Simulation summary

r2SCAN+rVV10 run on trigonal YScC (space group P3m1, #156) finished: product of resistivity and electron mean free path along the least favourable axis = 95.6 ×10⁻¹⁶ Ω m²
r2SCAN run on orthorhombic La₄AuN₂ (space group Cmcm, #63) finished: product of resistivity and electron mean free path along the least favourable axis = 83.4 ×10⁻¹⁶ Ω m²